Simulation summary

## MoOBr2 adsorbed on Si-terminated Mo3Si(110) precovered with 11.8 O per nm², 1.35 nm² cell
rev-vdW-DF2 results
remark: the surface itself rearranges; the layer rearranges into a higher form than its reference, and a lower one may exist; the layer has a lower arrangement that the search missed
shortest Mo-Si distance (adsorbate Mo, surface Si): 2.33 Å
shortest Mo(adsorbate)–Mo(surface) bond length: 2.92 Å
shortest Br-Si distance (adsorbate Br, surface Si): 2.46 Å
shortest O-Si distance (adsorbate O, surface Si): 1.70 Å
shortest O-Mo distance (adsorbate O, surface Mo): 2.49 Å
longest Mo–Br bond in the adsorbed species: 2.62 Å